Simulation summary

1. MgPd7Si2 in I4/mmm: DFT-r2SCAN bulk modulus 161 GPa
2. trigonal GaIr2O6 in No. 150: DFT-r2SCAN bulk modulus 255 GPa
3. orthorhombic LaIr in No. 63: DFT-r2SCAN bulk modulus 94 GPa
4. orthorhombic MnRhBi3 in No. 65: DFT-r2SCAN bulk modulus 37 GPa